DFT-PBEsol predicts that Ba2Al3Sn (Pmm2) (remark: without LO-TO splitting) has an ω_max(Γ) of 362 1/cm.
rVV10 gives Mg3AlGaSe6 (R3m, #160) (uniaxially strained by +1.5% along [1-100]) (remark: without LO-TO splitting) an ω_max(Γ) of 342 1/cm.
DFT-r2SCAN gives Ta2Nb2CN (P3m1, #156) (+2% (0001) biaxial strain) (remark: without LO-TO splitting) an ω_max(Γ) of 610 1/cm.
DFT-r2SCAN gives Cu2Al (Cmc21) (remark: without LO-TO splitting) an ω_max(Γ) of 338 1/cm.
DFT-PBEsol gives cubic Laves phase NbCo2 (uniaxially strained by +2% along [111]) (remark: without LO-TO splitting) an ω_max(Γ) of 363 1/cm.
PET-OMat-S (machine-learned potential) predicts that RbK2I3 (P-3m1, #164) (remark: without LO-TO splitting) has an ω_max(Γ) of 118 1/cm.
DFT-PBEsol predicts that ordered Sn0.25Si0.75O2 (C2/m, #12) (remark: without LO-TO splitting) has an ω_max(Γ) of 869 1/cm.
PET-MAD-S 1.6 (machine-learned potential) gives Rb2BeCdAs2 (P-4m2, #115) (remark: without LO-TO splitting) an ω_max(Γ) of 349 1/cm.